DFT results

formula & symmetry & method & result \\
\hline
Y2RuGa2 & C2/m & DFT-r2SCAN & interband ε2 at 3 eV 11; interband ε2 at 5 eV 7.4 \\
monoclinic C4H9Br3FMnN & P2_1, No. 4 & r2SCAN+rVV10 & average volume per atom 11.9 Å^3/atom \\
tetragonal Ga1 Mg3 & I4/mmm, No. 139 & DFT-r2SCAN & average volume per atom 20.3 Å^3/atom \\
D019 Fe3Sn & P6_3/mmc, No. 194 & DFT-r2SCAN & ωp 5.13 eV; root mean square (RMS) electron velocity on the Fermi surface 5.07 ×10⁵ m/s; λ × ρ0 11.9 ×10⁻¹⁶ Ω m²; minimum plasma frequency 4.96 eV; plasma frequency along the direction where it is highest 5.46 eV; figure of merit ρλ along the optimal transport axis 9.90 ×10⁻¹⁶ Ω m² \\
trigonal Co1 O6 Pd1 Te1 & P-31c, No. 163 & r2SCAN+U & largest on-site spin moment (sphere-integrated) 2.66 μ_B; mean spin splitting ⟨ΔEs⟩ of the filled bands (topmost 1 eV) 0.021 eV; average spin splitting within 1 eV above the conduction band minimum 0.017 eV; altermagnetic stabilisation energy, min E_other − min EAM 0.6 meV per magnetic atom \\
Eu2Mn5Al12 & R-3m & DFT-r2SCAN & Eu 5d PDOS at EF (states/eV/Eu atom) 0.44; Eu 4f PDOS at EF (states/eV/Eu atom) 0.38; Mn 3d PDOS at EF (states/eV/Mn atom) 0.74; Al 3p PDOS at EF (states/eV/Al atom) 0.20 \\
tetragonal Bi2 In1 Zr2 & P4/mbm, No. 127 & r2SCAN+rVV10 & mean imaginary part of the interband dielectric function from 800 to 2500 nm 27 \\
LaPt2Ag2 & I4/mmm & DFT-r2SCAN & CIELAB lightness L* 75; CIELAB a* (+ red, − green) 0.00; CIELAB b* 6; colour coordinate C* (CIELAB) 6 \\
monoclinic Ag1 F4 Mg1 & P2_1/c, No. 14 & DFT-r2SCAN & stiffness coefficient c44 24.2 GPa; stiffness coefficient c55 31.0 GPa; stiffness coefficient c66 67.2 GPa; stiffness coefficient c15 15.6 GPa; stiffness coefficient c25 -1.8 GPa; stiffness coefficient c35 21.4 GPa \\
elpasolite-type (NH4)2NaInF6 & - & DFT-r2SCAN & electron effective mass m* 0.57 mₑ \\
triclinic C15H10N4O2 & P-1, No. 2 & DFT-HSE06 & calculated Eg^dir 3.44 eV; calculated energy gap including spin-orbit interaction 3.32 eV \\
orthorhombic Ca5 Ge2 Te2 & Cmce, No. 64 & r2SCAN+rVV10 & mean Bader basin volume V_Bader of Ca 15.1 Å³; mean Bader basin volume V_Bader of Ge 39.3 Å³; mean Bader basin volume V_Bader of Te 47.9 Å³ \\